DFT results

When Ru diffusion along the Σ5 (310)[001] symmetric tilt grain boundary in fcc Ir is calculated with DFT-r2SCAN (remark: this method missed its lab check; not relaxed in its magnetic state), the activation energy difference relative to bulk diffusion, along the easiest direction is -2.05 eV and the segregation-corrected activation energy difference, Qgb + E_seg − Q_bulk (easiest direction) is -2.12 eV.